bare TiN(100), dicarbonyl(methylcyclopentadienyl)(nitrosyl)molybdenum adsorbed on a full inhibitor layer of acetic acid (bound by AcOH → C2H3O2* + ½ H2; 5.6 per nm²), 1.78 nm² cell / transition-state theory on optB88-vdW//r2SCAN+rVV10 (remark: not checked against measurements; with estimated vibrations) / log10 k_des (k_des in s⁻¹) for desorption of the intact molecule at 150 °C: 12.0
gas-phase reaction Al(CH3CH(CH2)CH3)2(hfac) → AlH(CH3CH(CH2)CH3)(hfac) + CH3C(CH2)CH3, hfac: hexafluoroacetylacetonate / PBE0-D3(BJ) / magnitude of the imaginary frequency at the transition state: 597 cm-1 / C–H distance in the transition state, breaking bond: 1.625 Å / Al–C distance in the transition state, breaking bond: 2.163 Å / forming Al-H bond distance at the TS: 1.678 Å
the reaction Al(CH3CH(CH2)CH3)2* + RhCl(CO)2* → Al(CH3CH(CH2)CH3)2Cl* + Rh(CO)2* on Al/Rh-terminated RhAl(110) / harmonic transition-state theory on rev-vdW-DF2 (remark: this method missed its lab check on barriers; an adsorbate has partly split) / 300 °C reverse rate constant per site at unit coverages, log10(k/s⁻¹): 2.5
MoOI₃ bound to the silicon-terminated (10-11) face of hexagonal-phase MoSi₂ / detailed balance with unit sticking on optB88-vdW//rev-vdW-DF2 (remark: the same calculation in rev-vdW-DF2 missed its lab check on binding energies; the surface itself rearranges) / base-10 logarithm of the desorption rate constant in s⁻¹ at 200 °C: -18.9 / base-10 logarithm of the desorption rate constant in s⁻¹ at 300 °C: -12.2 / base-10 logarithm of the desorption rate constant in s⁻¹ at 400 °C: -7.6